BaCo4N2 (space group I-4m2) / r2SCAN / V/N: 18.2 A^3/atom
Mg3MoN4 (space group P-1) / r2SCAN / K_0: 146 GPa
CuFeHf2O6 (space group P21/c) / r2SCAN+U / formation energy: -2.80 eV per atom
ScIrZnGa (space group F-43m) / r2SCAN / formation energy: -0.67 eV per atom
Mn2MoO6 (space group P-1) / HSE06 / net magnetic moment μ: 0.00 μB/atom
BaMgTe2 (space group I4/mcm) / r2SCAN+rVV10 / K_0: 37 GPa
Ba2C3 (space group Cmce) / r2SCAN / V/N: 23.2 A^3/atom
RbMnTe2 (space group I-4m2) / r2SCAN / V/N: 35.5 A^3/atom
W3N5 (space group Pbca) / r2SCAN / net magnetic moment μ: 0.00 μB/atom
Co3Pd2O7 (space group P3) / r2SCAN / G: 97 GPa / tensile modulus: 254 GPa
ordered Na0.5Li0.5GaTe2 (space group I-4) / r2SCANh / formation energy: -0.75 eV per atom
Fe3Ga2Te6 (space group P-3m1), double counting: fixed, bands: pbesol, kelvin: 600 / PBEsol+DMFT at 600 K with a fixed double counting, paramagnetic / paramagnetic DMFT band gap: 0.0 eV / maximum persistent local magnetic moment along one axis in the paramagnetic state (DMFT): 2.98 Bohr magnetons / largest DMFT instantaneous local moment m_inst along the spin quantisation axis: 3.08 Bohr magnetons